Task: estimate the PET-MAD-S 1.6 (machine-learned potential) result for the point defect V_{N}⁰ (site 2 of 3) in Al5GaN3As3 (P3m1, No. 156) (48-atom cell, from the pure elements).
Answer: defect formation energy 3.95 eV

Q: What does r2SCAN+SOC give for the (110) surface of lanthanum platinum germanide LaPtGe (I4_1md, No. 109) (7.5 Å film)?
A: The WF is 3.54 eV.

Task: estimate the SCAN result for zinc at the boron position in B₂Te₅ (#87) (25% Zn).
Answer: theoretical energy of the lowest unoccupied state relative to the highest occupied state 0.000 eV

Q: What does PBE+D3(BJ) give for Al substituting for Ge in SnGeSe4 (P-3m1) (1 in 4)?
A: The lattice constant a is 3.756 angstrom, the c lattice constant is 11.40 angstrom, the average distance from the dopant site to its 6 nearest neighbors is 2.586 angstrom and the lattice volume change on a per-atom basis is -1.987 %.